| Compound | Symmetry | Theory | DOS at EF with SOC [per eV per atom] |
|---|---|---|---|
| Ga2CaSb2 | R-3m, no. 166 | r2SCAN+rVV10 | 0.04 |